Calculated properties

We ran DFT (r2SCAN) on CaYCo4Ge4 (calcium yttrium cobalt germanide) (#123) and found that its nearest neighbours (Co–Ge) is 2.32 Å, its nearest neighbours (Y–Ge) is 3.08 Å and its nearest neighbours (Ca–Ge) is 3.10 Å.